Calculated properties

1. SbBO3 (P21/c): a learned potential, harmonic, on a structure that the potential relaxed and DFT didn't wavenumber of the lowest-lying q = 0 optical phonon computed with an ML potential (negative for an unstable mode) 27 1/cm, maximum phonon frequency at Γ from a machine-learned interatomic potential (no NAC) 1473 1/cm, minimum phonon frequency over cell-doubling q-points with a machine-learned interatomic potential (negative values denote imaginary frequencies) 21 1/cm, upper limit of the phonon spectrum predicted by an ML potential 1497 1/cm, ⟨ω$_{ph}$⟩ (ML potential) 515 1/cm, upper-to-lower edge frequency ratio of the lowest phonon band gap (machine-learning potential, 1 if no gap) 1.09
2. LaBi2O3 (P-3m1): a learned potential, harmonic, on a structure that the potential relaxed and DFT didn't wavenumber of the lowest-lying q = 0 optical phonon computed with an ML potential (negative for an unstable mode) 17 1/cm, maximum phonon frequency at Γ from a machine-learned interatomic potential (no NAC) 703 1/cm, minimum phonon frequency over cell-doubling q-points with a machine-learned interatomic potential (negative values denote imaginary frequencies) 10 1/cm, largest imaginary phonon frequency from a machine-learning potential (given as negative, 0 if none) -106 1/cm, upper limit of the phonon spectrum predicted by an ML potential 704 1/cm